## HfO₂(1̄11) (monoclinic, hydroxylated, 2.3 terminal OH nm⁻² + 2.3 bridging OH nm⁻²), I atom (in HfI2; bonded to Hf) of the adsorbed product of the step O-H* + O-HfI3* → (O)2HfI2* + HI (earlier: HfI4 binds at O-H and loses I as HI), surface concentration Γ = 0.76 nm⁻²
r²SCAN on r²SCAN+rVV10 geometries results
remark: the product may have lower forms
Bader charge of I (ground state): -0.59 e
Bader charge of I (with the core hole, counting its charge): 0.14 e
adsorbate's gain of Bader electrons with the core hole (which overstates the charge transfer): 0.23

## a-SiO₂ with an OH site density of 4.1 sites/nm², reaction O-H* + MoCp2H2 → O-MoH2(C5H5)* + CpH (MoCp2H2 = bis(cyclopentadienyl)dihydridomolybdenum), lateral cell area: 1.45 nm²
ωB97M-V//r²SCAN+rVV10 results
remark: r2SCAN+rVV10 missed its lab check on barriers; one patch of a glass that a learned potential made; the reference surface relaxed to a lower form; the slab has a lower form
transition-state energy (relative to the separated reactants): 0.25 eV